Simulation summary

compound	theory	adatom–Ga bond length (shortest) at the most stable site [Å]	height above the topmost atom of the clean surface at the most stable adsorption site [Å]	Bader charge at the lowest-energy site [e]	adatom local spin magnetic moment, magnitude, by Hirshfeld analysis at the energetically most favourable site [μB]
single Ge atom adsorbed on clean GaAs(110)	r2SCAN+rVV10	2.60	0.79	0.17	0.00